When C10H15LiO2S (P-1, #2) is calculated with r2SCAN+SOC, the r2SCAN+SOC band gap is 4.22 eV.

When C10H11N3O (Cc, #9) is calculated with r2SCAN+rVV10, the cell volume per atom is 9.3 Å^3/atom.